Computed values

## Sc8CN3S3 (space group R-3m), neutral N interstitial, 30-atom cell, from the pure elements
MACE-MPA-0 (machine-learned potential) results
defect formation energy: -2.97 eV

## Ir1 Ni1 O6 Sr2(100) (space group I4/m, no. 87), thickness t = 5.5 Å
r²SCAN results
electron affinity: 4.92 eV

## Hf3Zr3TaN8 (space group R-3m), neutral Zr vacancy, 30-atom cell, from the pure elements
r²SCAN+SOC results
remark: doubtful: it includes the strain energy of another functional's geometry
defect formation energy: 2.94 eV

## Al3 Fe3 Mn2(010) (space group Immm, no. 71), thickness t = 5.9 Å
r²SCAN results
net moment: 1.37 μB/atom

## Ru1 W8 (space group I4/mmm, no. 139)
PET-MAD-S 1.6 (machine-learned potential) results
elastic constant C44: 123.3 GPa
Poisson's ratio (Hill average): 0.280
longitudinal speed of sound in a polycrystal: 4.759 km/s
transverse speed of sound in a polycrystal: 2.632 km/s
elastic Debye temperature: 348.8 K

## O6 Ru2 Sr1 (space group P-31m, no. 162)
r²SCAN results
volume: 13.7 Å³/atom

## Cu1 Li5 O4 (space group C2/m, no. 12), neutral lithium antisite on the copper site, 40-site supercell
HISS results
remark: doubtful
calculated widest gap near the Fermi level: 2.790 eV

## In2 Mg3 O8 Sn1 (space group Cm, no. 8), neutral missing oxygen atom (site 2 of 8), 28-site supercell
HSE results
mean outward shift of the defect site's first shell of neighbours: 0.044 Å
largest shift of a host atom: 0.213 Å